DFT results

At the HSE06 level, MnAl [Pm-3m] (remark: without LO-TO splitting) shows a highest Γ-point phonon frequency of 282 cm-1.